Simulation summary

Q: What does HSE06 ΔSCF on r²SCAN geometries give for amorphous In-Zn oxide (In:Zn = 1:5) (defect-free, quenched sample 5) (remark: such values missed their lab check; a learned potential made the glass)?
A: The Δ[E_B(O 1s) − E_B(In 3d)] (mean binding energies, relative to crystalline In2O3) is -0.04 eV and the Δ[E_B(O 1s) − E_B(Zn 2p)] (mean binding energies, relative to crystalline ZnO) is -0.41 eV.

Q: What does DFT (r2SCAN) give for Cd substituting for Ti at the (11-21)[1-100] symmetric tilt grain boundary in hcp Ti (0 K tensile test normal to the grain boundary with no lateral cell relaxation, one Cd atom for every 0.25 nm² of boundary, 36-site bicrystal model measuring 5.1 Å in its narrowest direction with a boundary every 13 Å) (remark: not checked against measurements; a lower structure of the boundary may exist; the cell's two boundaries interact; the boundary hardly binds this guest, so it's unlikely to reach this coverage; a lower magnetic state may have been missed; usually a few % past an instability)?
A: The theoretical strength σ_th (maximum normal stress in tension) is 14.6 GPa.

Q: What does G0W0@ωB97X-D3(BJ)//ωB97X-D3(BJ) give for gaseous GeH2(CO) (name: carbonyldihydridogermanium) (remark: not checked against measurements)?
A: The E_B of occupied level 6 (numbered from the HOMO, degenerate levels grouped) is 20.3 eV and the E_B of occupied level 7 (numbered from the HOMO, degenerate levels grouped) is 36.3 eV.

Q: What does DFT (r2SCAN) give for a substitutional Zn impurity at the Ga site adjacent to a substitutional Fe impurity at the Ga site in beta-Ga2O3 [C2/m] (most stable geometry for each charge state) (remark: the supercell may bias an open shell's anisotropy; not checked against measurements)?
A: The slope of the defect formation energy versus biaxial strain in the (001) plane (tensile positive) for charge state 0 is -12 meV/% and the slope of defect formation energy vs. axial tensile strain, uniaxial stress in the [100] direction, q = 0 is -5 meV/%.

Q: What does DFT (r2SCAN) give for Ru substitution for Si at the Σ11 (113)[1-10] symmetric tilt GB in fluorite NiSi2 (substituting for Si on the boundary plane, one solute atom per 0.72 nm²) (remark: not checked against measurements)?
A: The impurity segregation energy with respect to a substitutional lattice site in bulk NiSi2 (negative if bound) is -0.81 eV.

Q: What does DD-RSH-CAM give for a substitutional Al impurity at the Li site in ferroelectric NbLiO3?
A: The (2+/1+) double donor level below the conduction band is 1.02 eV.

Q: What does HSE06 ΔSCF on r²SCAN+rVV10 geometries give for a Cl atom (bonded to Hf, and to Si of the surface; one of 2 alike) of intact adsorbed HfCl4 on bare 4H-SiC(11-20) (0.93 nm⁻² coverage) (remark: its lab check passed, but had no case like this)?
A: The binding energy E_b of the chlorine 2p3/2 level with respect to the vacuum level of the surface without adsorbates (calibrated to one measured line) is 205.29 eV.

Task: estimate the hybrid DFT (HSE06) result for a substitutional Au impurity at the Al site in AlN (charge +1, spin 3/2, about C3v symmetry, nucleus: Au with 4 N at 2.11 to 2.12 Å, part of the defect and with the most spin) (remark: transition-metal guests' couplings missed their lab check; the orbital term is left out, and may be large).
Answer: principal component of the ¹⁹⁷Au HFC tensor with the smallest absolute value -133 MHz, intermediate-magnitude principal value of the ¹⁹⁷Au hyperfine tensor -133 MHz, largest-magnitude ¹⁹⁷Au hyperfine A-tensor eigenvalue -135 MHz and ¹⁹⁷Au isotropic hyperfine coupling from core spin polarization -36.6 MHz

Q: What does rev-vdW-DF2 give for the band of the Ga-O stretch of OH bonded to Ga (mixed with the bend of OH bonded to two Zn; the lower in wavenumber of 2 such; 2 modes per cell) at the reacting site before the step O-H* + WF6 → O-WF5* + HF on InGaZnO4 (amorphous, surface OH: 6.9 nm⁻²) (cell area 1.2 nm²) (remark: one small patch, and a learned potential made the glass)?
A: The average length of the stretching bonds is 1.840 angstrom.

Task: estimate the HSE06 on r²SCAN geometries result for an O atom (bonded to 1 In, 1 Ga and 2 Zn; to 2 In, 1 Ga and 2 Zn without the defect; 2.93 Å from the defect) at an O vacancy (charge 0; the missing O was bonded to 2 In and 1 Zn; nearest metals Zn at 1.3 Å, In at 2.1 Å, In at 2.2 Å, Ga at 2.9 Å and Ga at 3.0 Å) in amorphous multicomponent oxide with In, Ga and Zn cations in a mole ratio of 2:1:3 (remark: such values missed their lab check; a learned potential made the glass).
Answer: ¹⁷O C_Q 4.72 MHz

Q: What does hybrid DFT (HSE06) give for the O vacancy adjacent to a substitutional Zr impurity at the Y site in C-type Y2O3 (charge 0, spin 1/2, on the Y site with 6 O at a mean 2.28 Å, about C1 symmetry, nucleus: O with 1 Zr at 2.14 Å and 3 Y at 2.24 to 2.30 Å, 2.14 Å from the atom with the most spin) (remark: the sign means little, as η is near 1)?
A: The ¹⁷O quadrupolar coupling constant C_Q is -1.29 MHz and the asymmetry parameter η is 0.93.

Q: What does ωB97X-D3(BJ) give for the gas-phase ligand-exchange reaction Nb(CH3O)5 + AlCl3 → Nb(CH3O)4Cl + Al(CH3O)Cl2?
A: The Nb–O bond distance (reacting bond, first reactant) is 1.90 angstrom, the Mayer bond order (MBO) of the reactive Nb–O bond in the first reactant is 0.96, the Hirshfeld atomic charge on niobium in reactant 1 is 1.00 e, the bond distance d(Al–Cl) (reactant 2, reacting bond) is 2.07 angstrom, the Mayer bond order (MBO) of the reactive Al–Cl bond in the second reactant is 1.27 and the aluminum partial charge in reactant 2 (Hirshfeld scheme) is 0.54 e.

Task: estimate the LAK on r²SCAN geometries result for an In atom (bonded to 5 O; 3.82 Å from the defect) at interstitial H (charge -1; as H on metal; nearest metals In at 1.8 Å, In at 2.0 Å, Ga at 2.8 Å, Ga at 2.8 Å and In at 3.2 Å) in indium gallium oxide (amorphous, 1 In per 5 Ga) (remark: such values missed their lab check, which had only other elements; a learned potential made the glass; usually not the lowest form at this charge; includes a lasting rearrangement of the glass).
Answer: ¹¹⁵In quadrupole coupling C_Q (eQV_zz/h) 78 MHz

Q: What does r²SCAN+rVV10 give for the ligand transfer F* + Sn(acac)2 → acac* + SnF(acac), which hands acac to the added Zn atom (originally bonded to 5 F) on ZnF2(110) with one added ZnF2 unit (1.65 nm² cell) (remark: the saddle covers only a later part of the step)?
A: The vibrational zero-point correction to ΔE‡, relative to the first structure on the path is -0.01 eV and the change in zero-point energy from the separated reactants to the transition state is -0.01 eV.

Q: What does hybrid DFT (HSE06) give for Ga on Al's site next to a vacancy of O in alpha-Al2O3 [R-3c] (net spin 1 μB at charge -1 and 0 μB at charge -2)?
A: The (1-/2-) double acceptor level above the valence band is 7.30 eV and the (1-/2-) double acceptor level below the conduction band is 0.82 eV.

Task: estimate the rev-vdW-DF2 result for CH2 adsorbed on F-precovered Rh(111) with 11.9 F atoms per nm² (surface cell area 1.01 nm²).
Answer: shortest C–Rh bond length between adsorbate and surface 2.02 angstrom and longest carbon-hydrogen bond length in the adsorbate 1.11 angstrom

Q: What does rev-vdW-DF2 give for a parallel bilayer of GaSe-type AlTe in AbbA BccB stacking (sites lettered from the bottom, anions in capitals) (remark: not checked against measurements; sensitive to the choice of valence shells)?
A: The van der Waals gap (distance between facing atomic planes) is 3.473 angstrom.

Q: What does r²SCAN+rVV10 give for a capacitor at V = 0 (film: wurtzite Al0.86B0.14N (0001), both electrodes: NiSi2 (111) with Si termination) (film 8 cation layers thick, zigzag-chain ordering of the rarer cation, CaF2-type NiSi2 coherently strained to the film, abrupt monodomain model) (remark: not checked against measurements)?
A: The average out-of-plane polar cation–anion displacement in the bulk is 0.56 angstrom.

Task: estimate the hybrid DFT (HSE06) result for Si on C's site near the interface of nitrided SiO2 on the polar faces of 4H-SiC (0.4 Å into the 4H-SiC from interface 2, the C face, (000-1), of 4H-SiC against nitrided SiO2, at a site bonded to 1 O + 3 Si) (remark: one site in one model; one charge is only metastable; a charge may be bound only by the small cell; this method missed its lab check).
Answer: (0/-1) charge transition level above the VBM of 4H-SiC 3.65 eV, (0/-1) level below E_C of 4H-SiC -0.51 eV, 0/-1 trap level above the valence band edge of amorphous SiO2 5.92 eV, trap level (0/-1) below E_C of a-SiO2 1.55 eV, (-1/-2) charge transition level above the VBM of 4H-SiC 3.98 eV and (-1/-2) level below E_C of 4H-SiC -0.85 eV

Task: estimate the r²SCAN+rVV10 result for non-polar orthorhombic (Pbcn) HfO2 with Sc on 6.25% of the cation sites and compensating vacancies on 1.56% of the O sites (clamped to the polar phase's (001) plane at -1% biaxial strain, in its own lowest orientation, one quasi-random Hf30Sc2O63 cell).
Answer: V/N_cation 36.17 Å3 and mean biaxial stress (tension positive) 0.4 GPa

Task: estimate the rev-vdW-DF2 result for the reaction cyclo[C(CHCH)CHCHCHCH]* → CHCHCHCHCCHCH* on Ni/Si-terminated NiSi(010) (axes b < a < c).
Answer: breaking C–C bond length in the transition state 2.07 angstrom, TS imaginary mode frequency with a frozen slab (absolute value) 244 cm-1, net atomic Bader charges summed over the adsorbate in the transition state -2.64 e and ZPE correction to the forward barrier -0.07 eV

Task: estimate the harmonic transition-state theory on RPBE//rev-vdW-DF2 result for CH3CH2OH* → CH3CHOH* + H* on Mo(110) already carrying 10.7 × 10¹⁴ O adatoms/cm² (surface cell area 1.12 nm²) (remark: the layer rearranges into a lower form than its reference; the layer has a lower arrangement that the search missed).
Answer: log10 of the reverse rate coefficient in s⁻¹ per surface site at 300 °C, for unit coverages of the reacting species 2.8

Q: What does HSE06//r²SCAN+rVV10 give for the reaction 1/2 I2(g) → I(surface) on Ge(100) slab with I surface coverage of 6.3 atoms per square nanometre, built from the bare p(2×2) surface with buckled dimers (1.28 nm² surface cell) (remark: r2SCAN+rVV10 missed its lab check on metals)?
A: The avg. reaction energy, zero to current coverage is -1.33 eV and the mean energy change of the reaction on going from 4.7 nm⁻² to this coverage is -1.11 eV.

Q: What does r²SCAN on r²SCAN+rVV10 geometries give for a C atom (bonded to 3 H and Al; one of 2 alike) of intact adsorbed AlMe3 on fluorinated monoclinic HfO2(-111), with 18.3 F per nm² (coverage 0.76 per nm²) (remark: the surface is metastable, as it has a lower form; partly dissociated, with a bond stretched by over 18%; at best metastable, as a reacted form is lower; a bond of the surface opens)?
A: The initial-state Bader charge of C (no core hole) is -0.77 e, the Q_Bader of C (final state, incl. core-hole charge) is -1.39 e and the Bader electrons gained by the adsorbate upon core-hole creation (overestimates the charge transfer) is 0.12.